Simulation summary

HSE06 on r2SCAN geometries predicts that an In atom (bonded to 5 O; to 6 O without the defect; 2.48 Å from the defect) at an O vacancy holding one H (charge -1; as H on metal; the missing O was bonded to 1 In, 2 Ga and 1 Zn; nearest metals Zn at 1.8 Å, Ga at 2.2 Å, Ga at 2.4 Å, In at 2.5 Å and Ga at 2.9 Å) in amorphous form of InGaZnO4 (remark: such values missed their lab check, which had only other elements; a learned potential made the glass; it may ionize in a larger cell; metals trap two of the electrons, and in HSE06 such forms are almost never as stable as charge +1; includes a lasting rearrangement of the glass) has a ¹¹⁵In quadrupolar coupling constant C_Q of 350 MHz.